Formula & Theory & Remark & Thermodynamic threshold energy at 0 K [eV] \\
\hline
the gas-phase dissociative electron attachment e⁻ + GeCl3(StBu) → GeCl3 + StBu⁻ & ωB97M-V//ωB97X-D3(BJ) & not checked against measurements & 1.03 \\